bixbyite In2O3 (space group Ia-3), Mo on In's site next to interstitial O, charge 0, spin 1/2, on the In site with 6 O at a mean 2.19 Å, about C1 symmetry, nucleus: In with 7 O at 2.14 to 2.30 Å, 3.52 Å from the atom with the most spin / r²SCAN on HSE06 geometries (remark: the isotropic part lacks core polarization) / isotropic ¹¹⁵In hyperfine coupling a: 143 MHz / axial ¹¹⁵In hyperfine coupling b (A∥ = a + 2b): 2.23 MHz